r²SCAN run on chalcopyrite-type zinc tin antimonide, silicon incorporated on the zinc sublattice (Si_Zn), 1 out of 8 (remark: doubtful: the k-mesh, or the interpolation on it, may be too coarse) finished: lattice constant a = 6.432 Å, lattice constant c = 12.37 Å, change in volume per atom = 1.094 %
HSE run on AgNa2SbBr6 (R3, no. 146), sulfur incorporated on the bromine sublattice (S_Br) (site 1 of 2), 1 out of 24 finished: calculated widest gap near the Fermi level = 2.339 eV, calculated gap between filled and empty levels = 0.000 eV
GGA-PBEsol run on ScAlN2 (Pm), neutral N vacancy (site 1 of 8), 32-atom cell (remark: doubtful) finished: net spin moment of the cell = 0.124 μB, largest spin moment on one atom = 0.016 μB
GGA-PBEsol run on Sc3Pd2Zn (P4/mmm) finished: formation energy = -0.73 eV per atom
GGA-PBEsol run on TiCo6Si6 (P6/mmm) (remark: without LO-TO splitting) finished: highest zone-center phonon = 499 cm⁻¹
HSE run on Al10Ni3CoTi2 (Amm2, no. 38) finished: density of states within about 0.4 eV of the Fermi level = 0.236 states/eV per atom, energy of mixing from TiNi2Al5 and TiCo2Al5 in the I4/mmm structure = 4.011 meV/atom
HSE run on TaCa2Na3O6 (Fddd, no. 70), neutral copper interstitial (Cu_i), supercell of 24 atoms finished: calculated widest gap near the Fermi level = 4.451 eV, calculated gap between filled and empty levels = 0.000 eV
DFT-LDA run on SnGe2SiSe8 (P2), Cl substituting for Se (next to 1 Si and 1 Sn), 1 in 16 (remark: doubtful: it includes the strain energy of another functional's geometry) finished: substitution energy = -0.21 eV